r2SCAN+D3(BJ) run on monoclinic ZrSnS₄ (C2/m) finished: bulk modulus B = 35 GPa
HSE06 hybrid DFT run on CdSiCl6 (R-3) finished: bulk modulus B = 29 GPa